r2SCAN+rVV10 shifted to the HSE06 gap run on C14H12N6O6Zn [P2_1/c, #14] finished: refractive index at 589 nm (at 4° from c) = 1.77, refractive index at 589 nm (along b) = 1.92, refractive index at 589 nm (nearly perpendicular to the bc plane) = 2.13
r2SCAN meta-GGA run on PdTi3Se6 [R-3] finished: reflectance (450 nm) = 39 %, reflectance (550 nm) = 35 %, reflectance (633 nm) = 43 %, reflectance (650 nm) = 45 %
r2SCAN meta-GGA run on F6 Na1 Np1 Rb2 [P-1, #2] finished: elastic constant (C24) = -0.4 GPa, elastic constant (C25) = -1.1 GPa, elastic constant (C26) = 0.7 GPa, elastic constant (C34) = -5.2 GPa, elastic constant (C35) = -1.6 GPa, elastic constant (C36) = 0.4 GPa
r2SCAN meta-GGA run on C3 Ta1 Zr2 [I4/mmm, #139] finished: states at Fermi level with spin-orbit coupling = 0.22 per eV per atom, cohesive energy with spin-orbit coupling = 7.83 eV/atom
r2SCAN+rVV10 run on Pa1 Te8 Tl3 U3 [R-3m, #166] finished: formation energy = -0.85 eV/atom
r2SCAN meta-GGA run on Ir3 La3 Si2 [Pnma, #62] finished: states at the Fermi level = 0.64 per eV per atom
r2SCAN meta-GGA run on Cu1 Fe1 Mn1 S4 [P4_122, #91] finished: volume = 17.1 Å³/atom
r2SCAN+U run on CoGaRhO4 [P4122] finished: energy above hull = 0.0 meV/atom, density = 6.53 g/cm³